Computed values

Crystal	Symmetry	Case	Functional	Remark	Result
YAlGe	I4₁md	fixed LaAlGe cell	DFT (PBEsol)	doubtful	D(E) averaged from about 0.2 eV below to about 0.2 eV above EF 0.220 states/eV per atom
WMoC	R3m	-	DFT (r2SCAN)	-	D(E) averaged from about 0.2 eV below to about 0.2 eV above EF 0.457 states/eV per atom; average Fermi velocity 6.095 10⁵ m/s
TaMo	Pm-3m	on the lattice of WMo	DFT (PBEsol)	-	D(E) averaged from about 0.2 eV below to about 0.2 eV above EF 0.521 states/eV per atom; average Fermi velocity 8.970 10⁵ m/s; GH 109.3 GPa; modulus of elasticity (Hill average) 292.7 GPa; single-crystal elastic constant C11 491.2 GPa; single-crystal elastic constant C12 209.2 GPa
Ti₂CO	R3̄m	-	AM05	-	D(E) averaged from about 0.2 eV below to about 0.2 eV above EF 0.415 states/eV per atom; average Fermi velocity 4.841 10⁵ m/s
rock-salt scandium monoarsenide	-	-	DFT (PBE)	-	D(E) averaged from about 0.2 eV below to about 0.2 eV above EF 0.135 states/eV per atom
hexagonal Ni₃Sn	-	-	DFT (PBE)	doubtful	D(E) averaged from about 0.2 eV below to about 0.2 eV above EF 0.584 states/eV per atom
B2 LuMg	Pm-3m	-	r²SCAN+SOC	-	D(E) averaged from about 0.2 eV below to about 0.2 eV above EF 0.944 states/eV per atom; average Fermi velocity 4.320 10⁵ m/s
L12 trinickel silicide	-	-	DFT (PBE)	doubtful	D(E) averaged from about 0.2 eV below to about 0.2 eV above EF 0.485 states/eV per atom
Hf₂ZrC₂N	P3̄m1	fixed Hf₂TaC₂N cell	WC	-	D(E) averaged from about 0.2 eV below to about 0.2 eV above EF 0.163 states/eV per atom
HfNb₂N₃	I4/mmm	fixed HfZr₂N₃ cell	DFT (r2SCAN)	-	D(E) averaged from about 0.2 eV below to about 0.2 eV above EF 0.355 states/eV per atom; directionally averaged bare plasma frequency 7.086 eV; Drude ħω_p (ab-plane component) 8.630 eV; c-axis unscreened plasma energy 1.283 eV; orientation-averaged ρλ product 8.474 10⁻¹⁶ Ω m²; resistivity–mean free path product in the basal plane 5.718 10⁻¹⁶ Ω m²
elemental gallium	Cmce	-1% axial strain in the [100] direction	DFT (PBE)	-	D(E) averaged from about 0.2 eV below to about 0.2 eV above EF 0.203 states/eV per atom; average Fermi velocity 7.946 10⁵ m/s; uniaxial stress (+ tensile, − compressive) -0.446 GPa
kotulskite (palladium monotelluride)	-	at 3 gigapascals	DFT (r2SCAN)	-	D(E) averaged from about 0.2 eV below to about 0.2 eV above EF 0.458 states/eV per atom; average Fermi velocity 6.040 10⁵ m/s; directionally averaged bare plasma frequency 5.758 eV; Drude ħω_p (ab-plane component) 5.212 eV; c-axis unscreened plasma energy 6.719 eV; orientation-averaged ρλ product 10.09 10⁻¹⁶ Ω m²
cubic rhenium(VI) oxide	Pm3̄m	at 20 gigapascals	DFT (PBE)	doubtful	D(E) averaged from about 0.2 eV below to about 0.2 eV above EF 0.199 states/eV per atom
Zr2Ni	I4/mcm	+2.4% uniaxial strain along [100]	DFT (PBEsol)	-	D(E) averaged from about 0.2 eV below to about 0.2 eV above EF 1.035 states/eV per atom; directionally averaged bare plasma frequency 3.235 eV; orientation-averaged ρλ product 13.21 10⁻¹⁶ Ω m²; strain energy 2.556 meV per atom; uniaxial stress (+ tensile, − compressive) 1.864 GPa
LaIrSi₃	I4mm	biaxially strained by -1% in the (001) plane	PW91	-	D(E) averaged from about 0.2 eV below to about 0.2 eV above EF 0.319 states/eV per atom; strain energy 2.448 meV per atom; average in-plane stress (σxx + σyy)/2 (tensile > 0) -2.214 GPa
InBP₂	P3m1	-	WC	-	D(E) averaged from about 0.2 eV below to about 0.2 eV above EF 0.141 states/eV per atom
PtCu	Pmmn	-	DFT (PBE)	-	D(E) averaged from about 0.2 eV below to about 0.2 eV above EF 0.806 states/eV per atom; average Fermi velocity 3.705 10⁵ m/s
Nb3Ag	Cmmm	on the lattice of Mo3Ag	DFT (PBE)	-	D(E) averaged from about 0.2 eV below to about 0.2 eV above EF 0.706 states/eV per atom; average Fermi velocity 4.661 10⁵ m/s
Cu3Au-type Pt₃In	-	biaxially strained by -1% in the (001) plane	DFT (LDA)	-	D(E) averaged from about 0.2 eV below to about 0.2 eV above EF 0.710 states/eV per atom; average Fermi velocity 4.098 10⁵ m/s; strain energy 2.804 meV per atom; average in-plane stress (σxx + σyy)/2 (tensile > 0) -2.805 GPa
Y2C	R-3m	+3% uniaxial strain along [0001]	DFT (LDA)	-	D(E) averaged from about 0.2 eV below to about 0.2 eV above EF 0.919 states/eV per atom; average Fermi velocity 2.452 10⁵ m/s
B2 TiRu	Pm3̄m	-	DFT (r2SCAN)	-	D(E) averaged from about 0.2 eV below to about 0.2 eV above EF 0.225 states/eV per atom; average Fermi velocity 7.495 10⁵ m/s; directionally averaged bare plasma frequency 4.696 eV; orientation-averaged ρλ product 16.66 10⁻¹⁶ Ω m²
TiTaW₂	P4mm	-	optB88-vdW	-	D(E) averaged from about 0.2 eV below to about 0.2 eV above EF 1.163 states/eV per atom; average Fermi velocity 4.312 10⁵ m/s
TaMoN2	P-6m2	-	DFT (PBE)	-	D(E) averaged from about 0.2 eV below to about 0.2 eV above EF 0.445 states/eV per atom; average Fermi velocity 4.883 10⁵ m/s
NiAl₂	P3̄m1	-	DFT (PBEsol)	-	D(E) averaged from about 0.2 eV below to about 0.2 eV above EF 0.416 states/eV per atom; GH 53.38 GPa; modulus of elasticity (Hill average) 139.7 GPa; single-crystal elastic constant C11 173.0 GPa; single-crystal elastic constant C12 106.1 GPa; single-crystal elastic constant C13 60.88 GPa
cobalt monotelluride	P6₃/mmc	fixed RhTe cell	DFT (r2SCAN)	-	D(E) averaged from about 0.2 eV below to about 0.2 eV above EF 0.634 states/eV per atom; average Fermi velocity 4.366 10⁵ m/s; spin polarisation near the Fermi level -5.84 %; largest local magnetic moment (spin contribution) 1.497 Bohr magnetons
1T-palladium ditelluride	-	biaxially strained by +2.4% in the (0001) plane	RPBE	-	D(E) averaged from about 0.2 eV below to about 0.2 eV above EF 0.500 states/eV per atom; average Fermi velocity 5.997 10⁵ m/s; strain energy 9.181 meV per atom; average in-plane stress (σxx + σyy)/2 (tensile > 0) 2.375 GPa
TaAgCo₂	P4/mmm	-	DFT (PBEsol)	doubtful	D(E) averaged from about 0.2 eV below to about 0.2 eV above EF 0.153 states/eV per atom
Pd₂Cd₃	P3̄m1	fixed Pd₂In₃ cell	rev-vdW-DF2	-	D(E) averaged from about 0.2 eV below to about 0.2 eV above EF 0.384 states/eV per atom
RuIr	P6̄m2	-	optB88-vdW	-	D(E) averaged from about 0.2 eV below to about 0.2 eV above EF 0.976 states/eV per atom; average Fermi velocity 5.107 10⁵ m/s
PtAl3	P-6m2	-	vdW-DF2	doubtful	D(E) averaged from about 0.2 eV below to about 0.2 eV above EF 0.391 states/eV per atom
Ta2HfC3	I4/mmm	on the lattice of Ta2NbC3	DFT (PBE)	-	D(E) averaged from about 0.2 eV below to about 0.2 eV above EF 0.282 states/eV per atom
TiW₂	P3̄m1	-	DFT (r2SCAN)	-	D(E) averaged from about 0.2 eV below to about 0.2 eV above EF 0.984 states/eV per atom; average Fermi velocity 3.747 10⁵ m/s; GH 87.69 GPa; modulus of elasticity (Hill average) 234.4 GPa; single-crystal elastic constant C11 349.4 GPa; single-crystal elastic constant C12 192.5 GPa